First-principles data

Q: What does r²SCAN+D3(BJ)-ATM give for CTi₃O₈ (No. 160)?
A: The theoretical minimum direct band gap is 3.212 eV.

Q: What does GW (G0W0 from PBE) give for AlBNP (No. 156)?
A: The theoretical minimum direct band gap is 2.260 eV.

Task: estimate the HSE06@PBE result for ordered ZnS₀.₅Se₀.₅ (No. 160) (under 3 GPa).
Answer: theoretical minimum direct band gap 2.770 eV

Q: What does HSE06 give for zinc-blende InP (F-43m)?
A: The theoretical minimum direct band gap is 1.340 eV.
In the lab, it shows a band gap of 1.41 eV (zincblende, 0 K).

Q: What does LDA give for MoSn2 (P6222)?
A: The theoretical minimum direct band gap is 0.303 eV.

Q: What does LDA give for BaCaZr₂O₆ (No. 123)?
A: The theoretical minimum direct band gap is 3.462 eV.

Q: What does HSE06@PBE give for SiC₅ (No. 156)?
A: The theoretical minimum direct band gap is 4.543 eV.

Q: What does HSE03 give for Cu2InAlO4 (P-3m1) (+1.6% biaxial strain in the (0001) plane)?
A: The theoretical minimum direct band gap is 3.064 eV.